Simulation summary

At the GGA-PBEsol level, VSnS4 (P21/c) shows a bulk modulus K of 59 GPa. According to r²SCAN, the neutral Ti vacancy (VTi) in tetragonal Ti<sub>2</sub>Pt<sub>9</sub>Zn (P4/mmm) (24-atom supercell, elemental reference states) has an E<sub>form</sub> of 4.59 eV. According to DFT-LDA, Co on the Cu site (CoCu) in tetragonal Pt<sub>3</sub>Cu<sub>2</sub>Al<sub>10</sub> (I4/mmm) (1 out of 4) (remark: doubtful: it includes the strain energy of another functional's geometry) has a substitution energy of -0.46 eV. According to HSE, a Sn_Sb center in RbLi2SbBr6 (R-3) (1 in every 4 substituted) has a computed largest E<sub>g</sub> near the Fermi energy of 2.032 eV, a computed HOMO-LUMO energy gap ΔE<sub>HL</sub> of 0.812 eV, a net spin magnetic moment per cell of 1 μ_B and a maximum local spin moment of 0.278 μ_B. At the r²SCAN level, triclinic Y<sub>3</sub>Ni<sub>2</sub>Au<sub>2</sub> (P-1) shows an average volume per atom of 21.0 A^3/atom. At the DFT-LDA level, inverse Heusler Fe<sub>2</sub>CoSi shows a DOS within ~0.4 eV of E<sub>F</sub> of 0.757 states/eV per atom, a spin polarization near E<sub>F</sub> of -14.74 % and a maximum local spin moment of 2.498 μ_B. At the r2SCAN+SOC level, Bi substituting for Sn in Au7AgIn2Sn2 (C2/m) (1 in 4) (remark: doubtful) shows a DOS within ~0.4 eV of E<sub>F</sub> of 0.341 states/eV per atom. According to r²SCAN, a hexagonal MgCuSb(10-10) slab (P6<sub>3</sub>mc) (thickness t = 15.0 Å) has a DOS within ~0.2 eV of E<sub>F</sub> of 0.151 states/eV per atom. According to r²SCAN, a monoclinic LaAg<sub>5</sub>Zn<sub>7</sub>(100) slab (C2) (thickness t = 4.6 Å) has a work function Φ of 4.11 eV. According to PET-OMat-S (machine-learned potential), the neutral In vacancy (VIn) (12-fold site) in tetragonal Zr<sub>4</sub>MoIn<sub>3</sub> (P4/mmm) (32-atom supercell, elemental reference states) has an E<sub>form</sub> of 1.95 eV. According to r²SCAN, trigonal ZrTaCSn (P-3m1) has a cell parameter a of 3.324 Å and a cell parameter along the c axis of 14.08 Å. According to rev-vdW-DF2, the neutral Ti vacancy (VTi) in tetragonal Ti<sub>2</sub>Pt<sub>9</sub>Ge (P4/mmm) (24-atom supercell) has a DOS within ~0.4 eV of E<sub>F</sub> of 0.552 states/eV per atom. At the r2SCAN+D3(BJ) level, an orthorhombic YTaN<sub>2</sub>O(110) slab (Pmc2<sub>1</sub>) (thickness t = 12.5 Å) shows an E<sub>vac</sub> − E<sub>VBM</sub> of 6.04 eV. According to optB88-vdW, a neutral Sr self-interstitial (Sr<sub>i</sub>) in trigonal SrCu<sub>2</sub>GeS<sub>4</sub> (P3<sub>2</sub>21) (24-atom supercell, elemental reference states) (remark: doubtful: it includes the strain energy of another functional's geometry) has an E<sub>form</sub> of -0.85 eV. At the r2SCAN+SOC level, an In_Al center (next to 6 Al, 3 Cu and 3 W) in ordered W0.5Mo0.5CuAl4 (P312) (1 in every 24 substituted) shows a substitution energy of 1.05 eV. At the WC level, Cd on the In site (CdIn) in hexagonal Y<sub>3</sub>Rh<sub>2</sub>AuIn<sub>3</sub> (P-62m) (Cd doping level: 11.1%) shows a DOS within ~0.4 eV of E<sub>F</sub> of 0.637 states/eV per atom.